Calculated properties

Within DD-PBE0 on HSE06 geometries, S on N's site next to S on N's site in wurtzite AlN in P63mc (charge -1, spin 1/2, about Cs symmetry) is found to have a net spin on all the Al atoms of 0.65 electrons, a net spin on all the N atoms of 0.35 electrons and a net spin on all the S atoms of 0.00 electrons.
F on the O site complexed with Ge on the Al site in α-aluminum(III) oxide (spin-1/2 center with charge +1 and roughly C1 symmetry) was studied in DD-PBE0 on HSE06 geometries (remark: this charge is never the stable one), where its net spin on all the Al atoms equals 0.01 electrons, its net spin on all the F atoms equals 0.10 electrons, its net spin on all the Ge atoms equals 0.45 electrons and its net spin on all the O atoms equals 0.45 electrons.